Computed values

RPBE on rescaled r2SCAN geometries predicts that a free-standing 0.61 nm diameter [2-1-10] nanowire of Ti (space group P63/mmc) (5 atoms per repeat) (remark: partly reconstructed from the ideal cut) has a max. site magnetic moment of 1.53 Bohr magnetons, a lowest signed atom-resolved magnetic moment (positive along the largest moment) of -0.16 Bohr magnetons and a summed site magnetic moments Σm_i per 5-atom cell of 1.67 Bohr magnetons.

RPBE on rescaled r2SCAN geometries gives a freestanding [2-1-10]-oriented nanowire, 0.81 nm in diameter, of Ta2N (space group P-3m1) (12 atoms per unit cell, composition Ta8N4) a max. site magnetic moment of 0.36 Bohr magnetons, a lowest signed atom-resolved magnetic moment (positive along the largest moment) of -0.14 Bohr magnetons and a summed site magnetic moments Σm_i per 12-atom cell of 0.07 Bohr magnetons.

RPBE on rescaled r2SCAN geometries predicts that a freestanding [110]-oriented nanowire, 0.43 nm in diameter, of HfN (space group Fm-3m) (4 atoms per unit cell, composition Hf2N2) has a max. site magnetic moment of 0.32 Bohr magnetons, a lowest signed atom-resolved magnetic moment (positive along the largest moment) of -0.32 Bohr magnetons and a summed site magnetic moments Σm_i per 4-atom cell of 0.00 Bohr magnetons.

RPBE on rescaled r2SCAN geometries predicts that a freestanding [100]-oriented nanowire, 0.57 nm in diameter, of W2N (space group I41/amd) (9 atoms per unit cell, composition W6N3) (remark: partly reconstructed from the ideal cut) has a max. site magnetic moment of 0.22 Bohr magnetons, a lowest signed atom-resolved magnetic moment (positive along the largest moment) of -0.06 Bohr magnetons and a summed site magnetic moments Σm_i per 9-atom cell of 0.52 Bohr magnetons.

DFT-PBEsol predicts that a suspended (111)-oriented film, 1 nm in thickness, of Ni (space group Fm-3m) (5-atomic-layer-thick film) has a max. site magnetic moment of 0.65 Bohr magnetons, a lowest signed atom-resolved magnetic moment (positive along the largest moment) of 0.63 Bohr magnetons and a summed site magnetic moments Σm_i per 5-atom cell of 3.23 Bohr magnetons.

PBEsol on rescaled r2SCAN geometries predicts that a free-standing 0.93 nm diameter [001] nanowire of ZrSi2 (space group Cmcm) (15 atoms per repeat, as Zr5Si10) (remark: partly reconstructed from the ideal cut) has a max. site magnetic moment of 0.32 Bohr magnetons, a lowest signed atom-resolved magnetic moment (positive along the largest moment) of -0.01 Bohr magnetons and a summed site magnetic moments Σm_i per 15-atom cell of 0.37 Bohr magnetons.

r2SCAN on rescaled PBEsol geometries predicts that a suspended (0001)-oriented film, 0.79 nm in thickness, of Co (space group P63/mmc) (slab of 4 atomic layers, ordered N adlayer (9.6 atoms/nm²) on the top surface) (remark: a lower magnetic state may have been missed) has a max. site magnetic moment of 1.92 Bohr magnetons, a lowest signed atom-resolved magnetic moment (positive along the largest moment) of -0.06 Bohr magnetons and a summed site magnetic moments Σm_i per 9-atom cell of 13.49 Bohr magnetons.

DFT (r2SCAN) gives a freestanding [010]-oriented nanowire, 1.05 nm in diameter, of Ni2Si (space group Pnma) (30 atoms per unit cell, composition Ni20Si10) (remark: magnetic here, unlike the bulk, perhaps spuriously; functionals differ widely on its moments; its moments gain little, and may vanish with more k-points) a max. site magnetic moment of 0.21 Bohr magnetons, a lowest signed atom-resolved magnetic moment (positive along the largest moment) of -0.02 Bohr magnetons and a summed site magnetic moments Σm_i per 30-atom cell of 1.07 Bohr magnetons.

DFT (r2SCAN) gives cleavage on the (110) plane of VAl3 (space group I4/mmm) (D022 structure, cut between atomic planes 1.32 Å apart, with Al outermost on one side and V and Al on the other) (remark: r2SCAN probably overstates the clean faces' magnetism) a largest site magnetic moment with the two halves pulled rigidly apart by 0.6 Å of 1.11 Bohr magnetons, a largest site magnetic moment with the two halves pulled rigidly apart by 0.8 Å of 1.55 Bohr magnetons, a largest site magnetic moment with the two halves pulled rigidly apart by 1.05 Å of 1.76 Bohr magnetons, a largest site magnetic moment with the two halves pulled rigidly apart by 1.4 Å of 2.02 Bohr magnetons, a largest site magnetic moment with the two halves pulled rigidly apart by 1.9 Å of 2.06 Bohr magnetons and a largest site magnetic moment with the two halves pulled rigidly apart by 2.6 Å of 2.08 Bohr magnetons.

RPBE on rescaled r2SCAN geometries gives a freestanding [100]-oriented nanowire, 2.04 nm in diameter, of MoSi2 (space group I4/mmm) (78 atoms per unit cell, composition Mo26Si52) (remark: functionals differ widely on its moments; its moments gain little, and may vanish with more k-points) a max. site magnetic moment of 0.26 Bohr magnetons, a lowest signed atom-resolved magnetic moment (positive along the largest moment) of -0.05 Bohr magnetons and a summed site magnetic moments Σm_i per 78-atom cell of 0.68 Bohr magnetons.

DFT (r2SCAN) predicts that cleavage on the (110) plane of CoSi (space group P213) (B20 structure, cut between atomic planes 0.39 Å apart, with Si outermost on both sides) (remark: r2SCAN probably overstates the clean faces' magnetism) has a largest site magnetic moment with the two halves pulled rigidly apart by 0.8 Å of 0.41 Bohr magnetons, a largest site magnetic moment with the two halves pulled rigidly apart by 1.05 Å of 0.84 Bohr magnetons, a largest site magnetic moment with the two halves pulled rigidly apart by 1.4 Å of 1.07 Bohr magnetons, a largest site magnetic moment with the two halves pulled rigidly apart by 1.9 Å of 1.13 Bohr magnetons, a largest site magnetic moment with the two halves pulled rigidly apart by 2.6 Å of 1.13 Bohr magnetons and a largest site magnetic moment with the two halves pulled rigidly apart by 3.6 Å of 1.12 Bohr magnetons.

DFT (r2SCAN) predicts that a freestanding [110]-oriented nanowire, 0.62 nm in diameter, of Al2Sc (space group Fd-3m) (9 atoms per unit cell, composition Al6Sc3) (remark: magnetic here, unlike the bulk, perhaps spuriously; functionals differ widely on its moments) has a max. site magnetic moment of 0.49 Bohr magnetons, a lowest signed atom-resolved magnetic moment (positive along the largest moment) of -0.02 Bohr magnetons and a summed site magnetic moments Σm_i per 9-atom cell of 0.73 Bohr magnetons.